| Crystal | Space group | System | Theory | Remark | Result | measured |
|---|---|---|---|---|---|---|
| Cu4 In2 Mg1 Ti1 | P4/mmm | - | r2SCAN | - | mean atomic volume 15.3 Å^3/atom | - |
| Co4 Ni1 Pt1 | P6/mmm | at 6 GPa | PBEsol | - | magnetic moment 1.32 μB/atom | - |
| Cu3 Hf1 S4 | P$\bar{4}$3m | lattice parameters set to HfAg$_3$S$_4$ values | vdW-DF2 | - | lowest optical phonon frequency at Γ (imaginary shown as negative) -72.82 cm⁻¹ | - |
| Ir1 P1 Sb1 | P2$_1$/c | - | r²SCAN+SOC | - | mean atomic volume 18.7 Å^3/atom | - |
| Cd2 Ir3 Zr2 | R$\bar{3}$m | +2.4% uniaxial deformation along [1$\bar{1}$00] | PET-OMat-S (machine-learned potential) | - | lowest optical phonon frequency at Γ (imaginary shown as negative) 61.80 cm⁻¹ | - |
| Al1 Cs1 Te2 | Ama2 | - | PBEsol | - | computed minimum vertical band gap 2.149 eV | - |
| Co3PtSi4 | R3 | - | HSE06 | - | computed band gap 0.00 eV | - |
| silicon carbide | Imm2 | at 4 GPa | r2SCAN | - | lattice parameter along the a axis 3.050 angstrom; lattice parameter b 5.606 angstrom; unit-cell edge length c 5.175 angstrom; crystallographic density D$_x$ 3.010 g/cm^3; mean distance to the closest neighbouring atom 1.742 angstrom; distance from carbon to the closest atom in its first coordination shell 1.617 angstrom | SiC (phase not stated) at ambient pressure: density 3.2 g/cm³ (fiber) |
| Hf2 S3 Se3 Sn1 | R3 | - | TPSS | doubtful: it includes the strain energy of another functional's geometry | formation energy -1.08 eV per atom | - |
| Cu8 Si1 Sn1 | P4/m | - | r2SCAN | doubtful | density of electronic states g(E) within roughly 0.4 eV on either side of the Fermi level 0.244 states/eV per atom | - |
| Al1 Ca2 Pd3 | R$\bar{3}$m | - | PBEsol | - | bulk modulus 97 GPa | - |
| Ac2 La1 Na3 Te6 | C2/m | - | PBEsol | - | mean atomic volume 34.9 Å^3/atom | - |
| SrPtZn2Si | I4mm | - | r2SCAN | - | density of electronic states g(E) within roughly 0.2 eV on either side of the Fermi level 0.312 states/eV per atom; orientationally averaged unscreened plasma frequency 4.905 eV; unscreened plasma energy in the basal plane 4.341 eV; ω$_p$ ∥ c 5.872 eV; direction-averaged ρλ 17.26 10⁻¹⁶ Ω m²; (ρλ)_ab 20.43 10⁻¹⁶ Ω m² | - |
| Y2Ir3Ga | R-3m | - | r2SCAN | - | c-axis resistivity–mean free path product 10.53 10⁻¹⁶ Ω m² | - |
| Zr2P2O | C2/m | -2% biaxial strain in the (100) plane | PET-MAD-S 1.6 (machine-learned potential) | without LO-TO splitting | ω$_{max}$(Γ) 587 cm⁻¹ | - |
| Al2 B1 P3 | I$\bar{4}$m2 | shear strain of +4.5% between the [001] and [110] directions | PBEsol+D3(BJ) | - | computed minimum vertical band gap 0.792 eV | - |